Task: estimate the r²SCAN result for Zn2LaBaSi2 in P-3m1 (-2% biaxial strain in the (0001) plane).
Answer: εzz (z normal to the (0001) plane) 1.174 %

Task: estimate the HSE06 result for AuFeSr2O6 in R-3 (remark: not the ground state; doubtful).
Answer: computed bandgap energy 1.74 eV